| compound | space group | case | functional | theoretical band gap [eV] |
|---|---|---|---|---|
| (010)-oriented Au6 In2 Pd1 surface | C2/m | 8.2 Å thick film | HSEsol | 0.0 |